DFT results

According to r2SCAN, diffusion of the pair of substitutional Cl and a vacancy on Ru sites along the Σ5 (210)[001] symmetric tilt grain boundary in CsCl-type RuAl (remark: not checked against measurements) has an energy barrier to migration along [1-20] of 4.32 eV. At the r2SCAN with half a core hole level, an O atom (of a hydroxyl; neighbours Zn at 1.94 Å (which has 4 O), Zn at 2.14 Å (5 O), Zn at 2.16 Å (4 O); H at 0.967 Å; 0.97 Å from the defect) at interstitial H (charge +1; as a hydroxyl; nearest metals Zn at 2.5 Å, Zn at 2.6 Å, Zn at 2.6 Å, Zn at 2.9 Å and Zn at 3.0 Å) in amorphous In-Ga-Zn oxide (In:Ga:Zn = 1:1:2) (remark: such values missed their lab check; a learned potential made the glass; includes a lasting rearrangement of the glass) shows a change in oxygen K-edge X-ray absorption onset energy from that of the same atom without the defect of 1.92 eV and an O K-edge XANES centroid shift (same atom, with defect minus without) of 1.66 eV. According to PBEsol (partly with r2SCAN force constants) + T-matrix and Boltzmann transport, Br on C's site in 3C-SiC in F-43m (charge +1, no free-carrier scattering) (remark: the same calculation in r2SCAN missed its lab check on dopants that give free carriers; the defect's scattering is probably a little low; may not be converged in the phonon mesh; rough, as it's largely extrapolated to long waves; from a small supercell, whose images affect the defect strongly) has a lattice part of the thermal conductivity at 300 K with 1 × 10²¹ defects per cm³ of 68.2 W/mK. According to RPBE//rev-vdW-DF2, splitting of CH3C(O)2CC(O)O* into co-products CH3C(O)O* and CC(O)O* on the (100) face of rhodium (remark: not checked against measurements) has an energy of reaction with all species adsorbed separately of -1.40 eV. At the HSE06 level, Sr-doped, O-deficient Pca2_1 ZrO2 with Sr on 3.12% of cation sites and O vacancies on 1.56% (charge-compensating) plus 1.56% (uncompensated) of the O sites (relaxed lattice parameters and positions (zero stress), one Zr31SrO62 SQS, no configurational averaging) (remark: not checked against measurements) shows a Hill-averaged bulk modulus of 197 GPa and a Hill shear modulus, G_H of 99 GPa. At the r2SCAN+rVV10 level, the reaction Mg* + 2 F* + 2 H2O(g) → Mg vacancy + Mg(OH)2(g) + 2 HF(g) at a top Mg atom (originally bonded to 5 F) on MgF2 (110) surface (1.58 nm^2 surface supercell) (remark: this method missed its lab check on which materials etch) shows an overall reaction energy per atom removed of 7.56 eV. According to harmonic transition-state theory on optB88-vdW//rev-vdW-DF2, the reaction (CH3)3CNH2* → CH3C(CH2)(CH3)NH2* + H* on Mo(110) precovered with 10.7 O per nm² (1.12 nm² cell) (remark: the same calculation in rev-vdW-DF2 missed its lab check on clean surfaces' barriers; the layer has a lower arrangement that the search missed; the layer rearranges into a higher form than its reference, and a lower one may exist; may be too fast, as any rise to the separated fragments isn't counted) has a log₁₀ of the forward rate constant k_f (s⁻¹) at 200 °C of 1.8, a log₁₀ of the forward rate constant k_f (s⁻¹) at 300 °C of 3.6 and a log₁₀ of the forward rate constant k_f (s⁻¹) at 400 °C of 4.9. According to PBEsol, a single Ni adatom on Si(100)-(2×1), with one H on each dimer atom (remark: the same calculation in r2SCAN+rVV10 missed its lab check on barriers; the adatom is metastable, as it's lower once it enters or rearranges the surface; it may sink or react before it hops; it lies within the top layers, so is no ordinary adatom; the saddle lies beneath the surface) has a minimum activation energy for surface diffusion by hopping of 0.795 eV. According to harmonic transition-state theory on optB88-vdW//rev-vdW-DF2, the reaction N2O* → NO* + N* on Ir(111) precovered with 7.8 Cl per nm² (1.03 nm² cell) (remark: the same calculation in rev-vdW-DF2 missed its lab check on clean surfaces' barriers; the layer rearranges into a higher form than its reference, and a lower one may exist; the search may have missed a lower arrangement of the layer; an earlier saddle may be higher) has a common logarithm of the rate constant of the back reaction in s⁻¹ per site, at 300 °C and unit coverages of 2.1. According to HSE06 on r2SCAN geometries, an In atom (bonded to 5 O; 3.75 Å from the defect) at an O vacancy with one H 3.8 Å away (charge -1; as H on metal; the missing O was bonded to 3 In; the metals nearest to the vacant site are In at 1.8 Å, In at 1.9 Å, In at 2.2 Å, In at 3.5 Å and In at 3.5 Å) in amorphous In2O3 (remark: such values missed their lab check, which had only other elements; a learned potential made the glass; it may ionize in a larger cell; metals trap two of the electrons, and in HSE06 such forms are almost never as stable as charge +1) has a ¹¹⁵In quadrupole coupling C_Q (eQV_zz/h) of -399 MHz. At the LAK on r2SCAN geometries level, 3C-SiC (space group F-43m) with 1.56% of the C atoms replaced by Se (7.6×10²⁰ cm⁻³) (neutral dopants arranged periodically, fixed undoped r2SCAN cell, without spin-orbit interaction) (remark: not checked against measurements) shows a Fermi level referenced to the CBM in the charged, jellium-compensated undoped cell with as many conduction electrons of 0.631 eV. At the r2SCAN level, the S–vacancy pair moving on the O sublattice in rutile GeO2 (path: the lowest for long-range travel within one plane, charge +2) (remark: a rival form or path lies close; not checked against measurements) shows a lowest eigenvalue of the saddle-point elastic dipole tensor relative to the orientation-averaged ground state (positive for lattice expansion) of -1.5 eV, an intermediate principal value of the saddle-point elastic dipole tensor relative to the orientation-averaged ground state (positive = expansive) of 6.6 eV and a highest principal value of the activation elastic dipole tensor (saddle point minus orientation-averaged ground state, positive for expansion) of 8.4 eV. According to PW6B95-D3(BJ)//ωB97X-D3(BJ), the gas-phase protolysis AlH2(CH3) + H2 → AlH3 + CH4 (remark: the same calculation in ωB97M-V missed its lab check on activation energies) has a ΔH‡(298 K) relative to separated reactants on the singlet surface of 104.2 kJ mol⁻¹. According to HISS, self-trapped holes (a peroxide at charge +2) in amorphous Ga-Zn oxide (Ga:Zn = 1:1) (averaged over VBM sites) (remark: a learned potential made the glass; not checked against measurements, and a related check on crystals missed) has a (2+/0) charge transition level below the CBM of 2.67 eV and a (2+/0) charge transition level above the VBM of 1.19 eV. According to RPBE//rev-vdW-DF2, the reaction CoCp2* → Co(Cp)* + (Cp)* on Co/Si-terminated CoSi(100) precovered with 20.5 Co per nm² (cell cross-section 1.56 nm^2) (remark: may include the slab's own magnetism; the path may rise further; only an estimate, as no saddle converged) has a transition-state energy relative to the gas-phase reactant of 1.40 eV. At the r2SCAN level, the Sn_Hf–H_i complex in monoclinic HfO2 (μ_tot(q = 0) = 1 μB, μ_tot(q = -1) = 0 μB, q = -1 in a metastable atomic configuration) (remark: one charge is never the lowest (negative U); this method missed its lab check) shows a (0/−) charge transition level above the VBM of 3.34 eV and a (0/−) charge transition level below the CBM of 1.25 eV. At the HISS level, an H interstitial defect near the SiO2–GaN(1-100) interface (within amorphous SiO2, 2.1 Å off interface 1, attached to 1 O in charge state q = +1, to 1 Ga in charge state q = -1) (remark: one site in one model; its depth differs with its charge; the same calculation in HSE06 missed its lab check) shows a +1/-1 CTL relative to the GaN VBM of 3.86 eV. According to r2SCAN+rVV10, a gain peak (mostly the O-H stretch of hydrogen-bonded OH bonded to Mo) in the infrared difference spectrum (after less before, reacting groups only, field normal to the surface, 20 cm-1 line width) of the step O-MoCl3(OH)* + H2O → O-MoCl2(OH)2* + HCl (earlier: MoCl5 binds at O-H and loses Cl as HCl, then H2O replaces the grafted group's Cl with OH, releasing HCl) on low-cristobalite SiO2(101) (single-silanol coverage: 4.9 nm⁻²) (supercell cross-section 1.6 nm²) (remark: not checked against measurements; the product may have lower forms) has an increase in infrared intensity per cell (equivalent single line of the same height) of 120 km/mol. According to r2SCAN, the Re_i defect in Mo2N in I41/amd, #141 (remark: not checked against measurements; the host's order may not be its lowest; the perfect host can distort, which makes this less sure; the ideal crystal is unstable in this method; a lower, disordered structure isn't counted) has a solution energy of Re relative to bulk Re of 6.58 eV. At the PBE0-D3(BJ)/SMD//B3LYP-D4 level, Si-O hydrolysis of SiF3-OAl(OH)2(H2O)(aq) by H2O (Al silicate cluster) (+3 explicit H2O, pure H2O, associative) (remark: this method missed its lab check; the change with temperature is unreliable; the metal has fewer neighbors than in many solids, so may react far more easily than its film; the metal may hold too few waters; forms with a further bridge, which can be much lower, were left out) shows a log10 of the per-bond transition state theory rate in s⁻¹ at 80 °C in pure H2O of 6.1 and a log10 of the per-bond transition state theory rate in s⁻¹ at 160 °C in pure H2O of 7.4. At the TASK level, an N dangling bond bonded to two Si and one Ga, close to the interface of Si3N4 on polar GaN faces (interface 1 between GaN (Ga face, (0001)) and amorphous Si3N4, 1.4 Å into the Si3N4) (remark: one site in one model; the glass itself may hold the carrier; the carrier is trapped on other atoms nearby; the same calculation in HSE06 missed its lab check) shows a 0/-1 CTL relative to the GaN VBM of 0.78 eV. According to LAK on r2SCAN geometries, bulk GaSb (F-43m) in which 1.56% of the gallium sites are occupied by beryllium (impurity density 2.7×10²⁰ cm⁻³) (without spin-orbit coupling, r2SCAN+rVV10 cell size and shape kept as before doping, periodically spaced neutral dopants) (remark: the same calculation in HSE06 missed its lab check) has a blue shift of the absorption edge of 0.325 eV, a hole conductivity effective mass of 0.313 mₑ and a bare free-carrier plasmon energy of 1.10 eV. At the r2SCAN level, the H-O pair (interstitial H and interstitial O) in Co in Fm-3m (108-site supercell, 5.00 Å apart, sharing no host neighbours, H beside 6 Co, O beside 6 Co) (remark: not checked against measurements; r2SCAN overstates cobalt's moment) shows an E_bind (> 0 attractive, < 0 repulsive) of -0.010 eV. According to LAK ΔSCF on r2SCAN geometries, a Ga atom (with a share of the trapped electrons; neighbours O at 1.90, 1.94 and 1.99 Å; nearest metal Zn at 2.47 Å; 1.79 Å from the defect) at an O vacancy holding one H (charge -1; as H on metal; the missing O was bonded to 1 Ga and 3 Zn; nearest metals Zn at 1.7 Å, Ga at 1.8 Å, Zn at 2.1 Å, Zn at 2.1 Å and Ga at 3.4 Å) in amorphous multicomponent oxide with In, Ga and Zn cations in a mole ratio of 1:3:6 (remark: not checked against measurements; a learned potential made the glass; it may ionize in a larger cell; metals trap two of the electrons, and in HSE06 such forms are almost never as stable as charge +1; without the cell's charged background, about 0.2 eV higher per unit of positive charge) has a ΔE_B(Ga 2p) with respect to the pristine-film Ga average of -0.81 eV.